AcSi in #63 | DFT-r2SCAN | bulk modulus: 60 GPa